Simulation summary

With HSE06 on r2SCAN geometries, we obtain for a Zn atom (neighbours O at 1.96, 1.97, 1.97 and 2.08 Å; H at 1.73 Å; nearest metal Zn at 2.79 Å; 1.73 Å from the defect) at interstitial H (charge 0; as H on metal; nearest metals Zn at 1.7 Å, Zn at 1.8 Å, In at 2.4 Å, Zn at 2.5 Å and In at 3.2 Å) in amorphous InGaZnO4 (remark: a learned potential made the glass; the isotropic part lacks core polarization; this form is never the stable one in HSE06) a ⁶⁷Zn isotropic hyperfine parameter A_iso of -42.8 MHz, a smallest-magnitude principal value of the ⁶⁷Zn hyperfine tensor of -30.2 MHz, an intermediate-magnitude ⁶⁷Zn A-tensor principal component of -42.2 MHz and a ⁶⁷Zn HFC tensor principal value of greatest magnitude of -56.2 MHz.